Calculated properties

When SrMg2 (space group Fd-3m, cubic) is calculated with PBE, the density of states within about 0.4 eV of the Fermi energy is 0.748 states/eV per atom and the energy per atom referenced to the P63/mmc structure is 3.00 meV per atom. We ran PBEsol on VW7N8 (space group P3m1, trigonal) and found that its density of states within about 0.4 eV of the Fermi energy is 0.422 states/eV per atom.